First-principles data

rhombohedral KScTe₂ (No. 166)
functional: WC+SOC
average electron effective mass: 0.64 mₑ

rhombohedral ordered Na₀.₈Li₀.₂I (No. 166)
functional: MACE-MPA-0 (machine-learned potential)
bulk modulus K: 16 GPa

tetragonal RbCuS (No. 139), starting from the I4/mmm structure
functional: PBEsol
remark: without LO-TO splitting
top zone-centre optical mode: 423 cm⁻¹

tetragonal ordered Hf₁.₅Zr₀.₅Pd (No. 99)
functional: PET-MAD-S 1.6 (machine-learned potential)
atomic volume: 19.5 A^3/atom